KYRuH6 (space group F-43m), neutral Y-on-Ru antisite, 72-atom cell / r2SCAN meta-GGA / net spin moment of the cell: 1 μB
cubic caesium cadmium chloride (space group Pm-3m), neutral Cd vacancy (V_Cd), supercell size: 40 atoms / TASK (remark: doubtful: the moment doesn't fit the electron count, so bands are partly filled on this k-mesh) / net spin moment of the cell: 0.746 μB / largest spin moment on one atom: 0.035 μB
CdCl6InRb (space group P312), neutral Cl vacancy (V_Cl), supercell size: 27 atoms / r2SCAN+D4 / net spin moment of the cell: 1 μB / largest spin moment on one atom: 0.313 μB
beta-germanium(IV) nitride (space group P6_3/m), substitutional Sc on the Ge site (Sc_Ge), 1 out of 12 / vdW-DF2 / net spin moment of the cell: 0.921 μB / largest spin moment on one atom: 0.209 μB
manganese(II) fluorosulfate (MnS2O6F2) (space group P-3), neutral O vacancy (V_O), supercell size: 33 atoms / rVV10 / net spin moment of the cell: 15 μB / largest spin moment on one atom: 4.306 μB
wurtzite gallium(III) phosphide (space group P6_3mc), substitutional Ti on the Ga site (Ti_Ga), 1 out of 18 / r2SCAN+rVV10 / net spin moment of the cell: 1 μB / largest spin moment on one atom: 0.726 μB
Sr2CrTaO6 (space group I4/m), Rb substituting for Sr, 1 in 8 / DFT (PBEsol) (remark: not the ground state) / net spin moment of the cell: 11 μB / largest spin moment on one atom: 2.196 μB
SrLa2P2N6 (space group P-1), neutral N vacancy (site 3 of 3), 33-atom cell / r2SCAN meta-GGA / net spin moment of the cell: 1 μB / largest spin moment on one atom: 0.129 μB
Al4Ga2InN7 (space group R3m), neutral N vacancy (V_N) (site 4 of 7), supercell size: 42 atoms / r2SCAN+D3(BJ)-ATM / net spin moment of the cell: 1 μB / largest spin moment on one atom: 0.071 μB
O6OsRa2Y (space group Fm-3m), substitutional K on the Ra site (K_Ra), 1 out of 8 / r2SCAN+D3(BJ)-ATM (remark: not the ground state) / net spin moment of the cell: 11 μB / largest spin moment on one atom: 1.454 μB
Ba2LaO6Ta (space group R-3), neutral antisite La on the Ba sublattice (La_Ba), supercell size: 30 atoms / DD-r2SCANH (remark: doubtful) / net spin moment of the cell: 1 μB
ZnBi2F12, neutral F vacancy (site 3 of 6) in a sheet, 30-atom cell / DFT (PBEsol) (remark: doubtful) / net spin moment of the cell: 0.500 μB / largest spin moment on one atom: 0.098 μB
CuAs3O8 (space group C2/m), Ge substituting for As (6-fold site), 1 in 12 / r2SCAN meta-GGA / net spin moment of the cell: 1.071 μB / largest spin moment on one atom: 0.251 μB
F6NiSn2, substitutional Pt on the Ni site (Pt_Ni) in a sheet, 1 out of 4 / DFT (PBEsol) / net spin moment of the cell: 8 μB / largest spin moment on one atom: 1.661 μB
fcc iridium, Co substitutional (Co_Ir), Co doping level: 6.25% / DFT (PBEsol) (remark: doubtful) / net spin moment of the cell: 1.676 μB / largest spin moment on one atom: 1.436 μB
Ge2O8TaY (space group I-4m2), substitutional Zr on the Y site (Zr_Y), 1 out of 4 / DFT (PBEsol) (remark: doubtful) / net spin moment of the cell: 0.337 μB / largest spin moment on one atom: 0.061 μB
Mg5MnS6 (space group C2/m), substitutional Fe on the Mn site (Fe_Mn), 1 out of 4 / r2SCAN meta-GGA / net spin moment of the cell: 19 μB / largest spin moment on one atom: 4.500 μB
NiAs-type BaO (space group P63/mmc), Lu substituting for Ba, 4.17% Lu / DFT (PBEsol) (remark: doubtful) / net spin moment of the cell: 0.234 μB / largest spin moment on one atom: 0.005 μB
AgBaFTe (space group P4/nmm), substitutional Cd on the Ag site (Cd_Ag), Cd doping level: 25% / PBEsol+D3 (remark: doubtful) / net spin moment of the cell: 0.000 μB / largest spin moment on one atom: 0.000 μB
Ca2GeO4 (space group Fddd), Al substituting for Ge, 1 in 6 / r2SCAN meta-GGA / net spin moment of the cell: 1 μB / largest spin moment on one atom: 0.189 μB
FeHf2PtSb2 (space group I-42d), neutral antisite Hf on the Fe sublattice (Hf_Fe), supercell size: 24 atoms / r2SCAN meta-GGA (remark: doubtful: the moment doesn't fit the electron count, so bands are partly filled on this k-mesh) / net spin moment of the cell: 3.82 μB / largest spin moment on one atom: 0.872 μB
Mg6TiO8 (space group Fm-3m), Ga substituting for Mg, 16.7% Ga / DFT (PBEsol) (remark: doubtful) / net spin moment of the cell: 0.200 μB / largest spin moment on one atom: 0.136 μB
Ba3Sb2P (space group P-62m), Sn substituting for Sb, 25% Sn / mBEEF / net spin moment of the cell: 1 μB / largest spin moment on one atom: 0.242 μB
stannite-type Cu2HgSe4Sn, substitutional Fe on the Sn site (Fe_Sn), 1 out of 4 / DFT (PBEsol) (remark: doubtful: the moment doesn't fit the electron count, so bands are partly filled on this k-mesh) / net spin moment of the cell: 3.703 μB / largest spin moment on one atom: 3.053 μB
barium nickelate (BaNiO3) (space group P6_3mc), substitutional Co on the Ni site (Co_Ni), 1 out of 6 / N12 / net spin moment of the cell: 1 μB / largest spin moment on one atom: 0.562 μB
M-type gadolinium tantalate (space group C2/c), substitutional Zr on the Gd site (Zr_Gd), 1 out of 4 / r2SCAN meta-GGA / net spin moment of the cell: 20 μB / largest spin moment on one atom: 6.915 μB
MnRbSe2 (space group I-4m2), neutral Rb vacancy (V_Rb), supercell size: 36 atoms / HISS / net spin moment of the cell: 35 μB / largest spin moment on one atom: 4.302 μB
cesium tetrachloroferrate(III) (CsFeCl4) (space group Pnma), neutral interstitial Li (Li_i), supercell size: 24 atoms / rMGGAC (remark: doubtful: the moment doesn't fit the electron count, so bands are partly filled on this k-mesh) / net spin moment of the cell: 16.42 μB / largest spin moment on one atom: 4.018 μB
In4GaAl3N8 (space group Cm), neutral In vacancy (site 4 of 4), 32-atom cell / r2SCAN+D4 / net spin moment of the cell: 3 μB / largest spin moment on one atom: 0.662 μB
tetragonal ADA (AsH6NO4), substitutional Si on the As site (Si_As), 1 out of 4 / DFT (PBEsol) / net spin moment of the cell: 1 μB
Ba3NiO4 (space group R-3c), substitutional Cu on the Ni site (Cu_Ni), 1 out of 4 / DFT (PBEsol) / net spin moment of the cell: 7 μB / largest spin moment on one atom: 1.269 μB
Ba4BrSbSe2 (space group I4/mmm), neutral Ba vacancy (V_Ba) (next to 2 Br, 2 Sb and 2 Se), supercell size: 32 atoms / r2SCAN meta-GGA (remark: doubtful: the moment doesn't fit the electron count, so bands are partly filled on this k-mesh) / net spin moment of the cell: 1.005 μB / largest spin moment on one atom: 0.205 μB